Q: What does PBEsol+DMFT give for MnRhSnTi (F-43m)?
A: The largest screened d-shell local moment in the paramagnetic phase is 0.393 μ_B and the max. instantaneous d moment is 1.931 μ_B.

Q: What does PBEsol+DMFT give for substitutional Ga on the vanadium site in MoSe4V (P-3m1) (1 in 6)?
A: The largest screened d-shell local moment in the paramagnetic phase is 0.693 μ_B and the max. instantaneous d moment is 1.907 μ_B.